PBEsol + non-self-consistent spin-orbit coupling on rescaled r2SCAN geometries run on Nb3Al in Pm-3n, free-standing 0.72 nm thick (100) film, 5 atomic layers, both faces Al/Nb-terminated, 300 K, current along the less conductive in-plane <100> axis (remark: not checked against measurements; functionals differ widely on its moments) finished: ballistic conductance normalised to width = 5.08 G₀/nm, ballistic conductance normalised to cross-sectional area = 0.555 ×10¹⁵ S/m², ballistic conductance per unit area relative to bulk = 0.614, conductivity ratio σ/σ_bulk assuming equal, constant relaxation times = 0.537
RPBE on rescaled r2SCAN geometries run on Cu3Al in Pmmn, freestanding 0.39 nm thick membrane with (010) surface orientation, made, with the a axis shorter than b, 3 atomic layers, both faces Al/Cu-terminated, 300 K, current along [100] (remark: not checked against measurements) finished: ballistic conductance normalised to width = 6.35 G₀/nm, ballistic conductance normalised to cross-sectional area = 1.25 ×10¹⁵ S/m², ballistic conductance per unit area relative to bulk = 1.23, conductivity ratio σ/σ_bulk assuming equal, constant relaxation times = 1.04
r²SCAN run on Ru2Si in Pnma, freestanding 0.7 nm thick membrane with (100) surface orientation, made, 16 atomic layers, both faces Ru-terminated and cut 0.18 Å above the next Si layer, 300 K, current along [001] (remark: not checked against measurements; magnetic here, unlike the bulk, perhaps spuriously; functionals differ widely on its moments) finished: ballistic conductance per unit width for a Fermi level shift of -0.2 eV = 3.34 G₀/nm, ballistic conductance per unit width for a Fermi level shift of -0.1 eV = 3.02 G₀/nm, ballistic conductance per unit width for a Fermi level shift of +0.1 eV = 3.16 G₀/nm, ballistic conductance per unit width for a Fermi level shift of +0.2 eV = 3.29 G₀/nm
PBEsol on rescaled r2SCAN geometries run on NbAs (niobium monoarsenide) in I4_1md, freestanding 2.95 nm thick membrane with (001) surface orientation, made, 20 atomic layers, unlike faces with the top one Nb-terminated, with 8.3 O atoms/nm² adsorbed in an ordered layer on the top face, 300 K, current along the more conductive in-plane <100> axis (remark: not checked against measurements) finished: ballistic conductance normalised to width = 6.93 G₀/nm, ballistic conductance normalised to cross-sectional area = 0.184 ×10¹⁵ S/m², ballistic conductance per unit area relative to bulk = 3.39, conductivity ratio σ/σ_bulk assuming equal, constant relaxation times = 2.81, ballistic conductance normalised by that of the bare film for the same transport direction = 0.769
RPBE on rescaled r2SCAN geometries run on CuAl2 (copper dialuminide) in I4/mcm, freestanding 0.99 nm thick membrane with (110) surface orientation, made, 9 atomic layers, both faces Al-terminated and cut 1.35 Å above the next Al layer, with 4.9 Cl atoms/nm² adsorbed in an ordered layer on the top face, 300 K, current along [1-1-1] (remark: not checked against measurements) finished: ballistic conductance normalised to width = 7.22 G₀/nm, ballistic conductance normalised to cross-sectional area = 0.554 ×10¹⁵ S/m², ballistic conductance per unit area relative to bulk = 0.570, conductivity ratio σ/σ_bulk assuming equal, constant relaxation times = 0.375, ballistic conductance normalised by that of the bare film for the same transport direction = 0.574
RPBE on rescaled r2SCAN geometries run on ScAl in Pm-3m, freestanding 1.43 nm thick membrane with (110) surface orientation, made, 6 atomic layers, 300 K, current along [1-10] (remark: not checked against measurements) finished: ballistic conductance normalised to width = 6.55 G₀/nm, ballistic conductance normalised to cross-sectional area = 0.351 ×10¹⁵ S/m², ballistic conductance per unit area relative to bulk = 0.904, conductivity ratio σ/σ_bulk assuming equal, constant relaxation times = 0.698
RPBE on rescaled r2SCAN geometries run on Os (osmium) in P6_3/mmc, freestanding 1.08 nm thick membrane with (0001) surface orientation, made, 5 atomic layers, with 7.7 N atoms/nm² adsorbed in an ordered layer on the top face, 300 K, current along [1-100] (remark: not checked against measurements) finished: ballistic conductance per unit width for a Fermi level shift of -0.2 eV = 15.3 G₀/nm, ballistic conductance per unit width for a Fermi level shift of -0.1 eV = 16.2 G₀/nm, ballistic conductance per unit width for a Fermi level shift of +0.1 eV = 16.9 G₀/nm, ballistic conductance per unit width for a Fermi level shift of +0.2 eV = 16.5 G₀/nm
r²SCAN run on TaAs (tantalum monoarsenide) in I4_1md, freestanding 1.17 nm thick membrane with (001) surface orientation, made, 8 atomic layers, unlike faces with the top one Ta-terminated, with 8.4 O atoms/nm² adsorbed in an ordered layer on the top face, 300 K, current along the less conductive in-plane <100> axis (remark: not checked against measurements) finished: ballistic conductance per unit width for a Fermi level shift of -0.2 eV = 5.93 G₀/nm, ballistic conductance per unit width for a Fermi level shift of -0.1 eV = 5.24 G₀/nm, ballistic conductance per unit width for a Fermi level shift of +0.1 eV = 3.65 G₀/nm, ballistic conductance per unit width for a Fermi level shift of +0.2 eV = 3.54 G₀/nm
r²SCAN run on Ru (ruthenium metal) in P6_3/mmc, freestanding 0.68 nm thick membrane with (11-20) surface orientation, made, 5 atomic layers, with 5 O atoms/nm² adsorbed in an ordered layer on the top face, 300 K, current along [1-100] (remark: not checked against measurements; magnetic here, unlike the bulk, perhaps spuriously; functionals differ widely on its moments) finished: ballistic conductance normalised to width = 4.08 G₀/nm, ballistic conductance normalised to cross-sectional area = 0.467 ×10¹⁵ S/m², ballistic conductance per unit area relative to bulk = 0.332, conductivity ratio σ/σ_bulk assuming equal, constant relaxation times = 0.0832, percentage of ballistic conductance carried by majority-spin electrons = 52 %, ballistic conductance normalised by that of the bare film for the same transport direction = 0.673
RPBE on rescaled r2SCAN geometries run on Nb (niobium metal) in Im-3m, freestanding 1.17 nm thick membrane with (110) surface orientation, made, 5 atomic layers, with 6.4 H atoms/nm² adsorbed in an ordered layer on the top face, 300 K, current along [001] (remark: not checked against measurements) finished: ballistic conductance per unit width for a Fermi level shift of -0.2 eV = 23.8 G₀/nm, ballistic conductance per unit width for a Fermi level shift of -0.1 eV = 22.4 G₀/nm, ballistic conductance per unit width for a Fermi level shift of +0.1 eV = 21.1 G₀/nm, ballistic conductance per unit width for a Fermi level shift of +0.2 eV = 20.1 G₀/nm
PBEsol on rescaled r2SCAN geometries run on Al2Sc in Fd-3m, freestanding 0.65 nm thick membrane with (111) surface orientation, made, 5 atomic layers, both faces Al-terminated and cut 1.64 Å above the next Sc layer, 300 K, current along [10-1] (remark: not checked against measurements; very sensitive to the Fermi level) finished: ballistic conductance per unit width for a Fermi level shift of -0.2 eV = 5.54 G₀/nm, ballistic conductance per unit width for a Fermi level shift of -0.1 eV = 6.02 G₀/nm, ballistic conductance per unit width for a Fermi level shift of +0.1 eV = 2.82 G₀/nm, ballistic conductance per unit width for a Fermi level shift of +0.2 eV = 2.73 G₀/nm
r²SCAN run on HfN (hafnium mononitride) in Fm-3m, freestanding 0.68 nm thick membrane with (100) surface orientation, made, 3 atomic layers, 300 K, current along [011] (remark: not checked against measurements) finished: ballistic conductance per unit width for a Fermi level shift of -0.2 eV = 6.62 G₀/nm, ballistic conductance per unit width for a Fermi level shift of -0.1 eV = 7.09 G₀/nm, ballistic conductance per unit width for a Fermi level shift of +0.1 eV = 9.01 G₀/nm, ballistic conductance per unit width for a Fermi level shift of +0.2 eV = 9.27 G₀/nm
PBEsol on rescaled r2SCAN geometries run on W2N (ditungsten nitride) in I4_1/amd, freestanding 0.79 nm thick membrane with (001) surface orientation, made, 12 atomic layers, both faces W-terminated and cut 0.14 Å above the next N layer, 300 K, current along the more conductive in-plane <100> axis (remark: not checked against measurements) finished: ballistic conductance normalised to width = 7.95 G₀/nm, ballistic conductance normalised to cross-sectional area = 0.788 ×10¹⁵ S/m², ballistic conductance per unit area relative to bulk = 0.859, conductivity ratio σ/σ_bulk assuming equal, constant relaxation times = 0.916
r²SCAN run on RhSi (rhodium monosilicide) in Pnma, freestanding 0.46 nm thick membrane with (010) surface orientation, made, 3 atomic layers, 300 K, current along [100] (remark: not checked against measurements; magnetic here, unlike the bulk, perhaps spuriously; functionals differ widely on its moments) finished: ballistic conductance normalised to width = 2.91 G₀/nm, ballistic conductance normalised to cross-sectional area = 0.486 ×10¹⁵ S/m², ballistic conductance per unit area relative to bulk = 4.16, conductivity ratio σ/σ_bulk assuming equal, constant relaxation times = 7.55, percentage of ballistic conductance carried by majority-spin electrons = 49 %
r²SCAN run on OsSi (osmium monosilicide) in Pm-3m, freestanding 0.44 nm thick membrane with (100) surface orientation, made, 3 atomic layers, both faces Si-terminated, 300 K, current along [011] (remark: not checked against measurements) finished: ballistic conductance normalised to width = 4.64 G₀/nm, ballistic conductance normalised to cross-sectional area = 0.815 ×10¹⁵ S/m², ballistic conductance per unit area relative to bulk = 1.78, conductivity ratio σ/σ_bulk assuming equal, constant relaxation times = 0.994
PBEsol + non-self-consistent spin-orbit coupling on rescaled r2SCAN geometries run on OsAl in Pm-3m, freestanding 3.03 nm thick membrane with (111) surface orientation, made, 35 atomic layers, both faces Al-terminated, 300 K, current along [10-1] (remark: not checked against measurements) finished: ballistic conductance per unit width for a Fermi level shift of -0.2 eV = 33.6 G₀/nm, ballistic conductance per unit width for a Fermi level shift of -0.1 eV = 32.5 G₀/nm, ballistic conductance per unit width for a Fermi level shift of +0.1 eV = 27.6 G₀/nm, ballistic conductance per unit width for a Fermi level shift of +0.2 eV = 26.9 G₀/nm